{"formula": "InGaZnO4 quenched into the amorphous state at 270 K ps⁻¹", "case": "O atom (bonded to 2 In and 1 Ga at 1.87 to 2.24 Å), defect-free, melt-quenched sample 2", "xc": "r2SCAN with semicore states", "remark": "such values missed their lab check; a learned potential made the glass", "¹⁷O quadrupolar coupling constant C_Q [MHz]": 4.29}